According to r2SCAN meta-GGA, the 197Au Mössbauer parameters of hexagonal Au1 Hf1 Zn1 in P-6m2, #187 has a quadrupole splitting (Au) of 3.28 mm/s, a field gradient Vzz (Au) of 30.9 ×10²¹ V/m² and a field gradient's asymmetry (Au) of 0.00.
At the r2SCAN meta-GGA level, the 193Ir Mössbauer parameters of monoclinic C4 Ca3 Ir1 in C2/m, #12 shows a quadrupole splitting (Ir) of -9.86 mm/s, a field gradient Vzz (Ir) of -63.7 ×10²¹ V/m² and a field gradient's asymmetry (Ir) of 0.14.
According to r2SCAN meta-GGA, the 197Au Mössbauer parameters of tetragonal Au1 K3 O2 in P4_2/mnm, #136 has a quadrupole splitting (Au) of -6.31 mm/s, a field gradient Vzz (Au) of -59.5 ×10²¹ V/m² and a field gradient's asymmetry (Au) of 0.03.
At the r2SCAN meta-GGA level, the 193Ir Mössbauer parameters of tetragonal Cu3 Ge4 Ir1 Y2 in P-4m2, #115 shows a quadrupole splitting (Ir) of -2.69 mm/s, a field gradient Vzz (Ir) of -17.4 ×10²¹ V/m² and a field gradient's asymmetry (Ir) of 0.00.
According to r2SCAN meta-GGA, the 197Au Mössbauer parameters of orthorhombic Au2 Cu1 Hf1 in Pmmn, #59 has a quadrupole splitting (Au) of 0.99 mm/s, a field gradient Vzz (Au) of 9.33 ×10²¹ V/m² and a field gradient's asymmetry (Au) of 0.16.
According to r2SCAN meta-GGA, the 193Ir Mössbauer spectrum of Ir2CuZn8 in Immm has a quadrupole splitting (Ir) of 2.20 mm/s, a field gradient Vzz (Ir) of 12.4 ×10²¹ V/m² and a field gradient's asymmetry (Ir) of 0.98.
According to r2SCAN meta-GGA, the 197Au Mössbauer parameters of monoclinic Au1 Ge3 La2 in C2/m, #12 has a quadrupole splitting (Au) of 1.05 mm/s, a field gradient Vzz (Au) of 9.86 ×10²¹ V/m² and a field gradient's asymmetry (Au) of 0.15.
According to r2SCAN+rVV10, the 193Ir Mössbauer spectrum of RhIrBi6 in P-1 has a quadrupole splitting (Ir) of -1.54 mm/s, a field gradient Vzz (Ir) of -9.56 ×10²¹ V/m² and a field gradient's asymmetry (Ir) of 0.54.
According to r2SCAN+rVV10, the 193Ir Mössbauer spectrum of Sr2IrP in P21/m has a quadrupole splitting (Ir) of -8.19 mm/s, a field gradient Vzz (Ir) of -53.0 ×10²¹ V/m² and a field gradient's asymmetry (Ir) of 0.10.
According to r2SCAN meta-GGA, the 197Au Mössbauer parameters of tetragonal Au4 Hf1 Zn3 in P4/mmm, #123 has a quadrupole splitting (Au) of -0.40 mm/s, a field gradient Vzz (Au) of -3.32 ×10²¹ V/m² and a field gradient's asymmetry (Au) of 0.88.
According to r2SCAN meta-GGA, the 193Ir Mössbauer spectrum of La2Ir2Ge2C in C2/m has a quadrupole splitting (Ir) of -0.93 mm/s, a field gradient Vzz (Ir) of -5.59 ×10²¹ V/m² and a field gradient's asymmetry (Ir) of 0.68.
According to r2SCAN meta-GGA, the 197Au Mössbauer parameters of monoclinic Au2 Ba8 Pd1 in C2/m, #12 has a quadrupole splitting (Au) of -0.73 mm/s, a field gradient Vzz (Au) of -6.79 ×10²¹ V/m² and a field gradient's asymmetry (Au) of 0.19.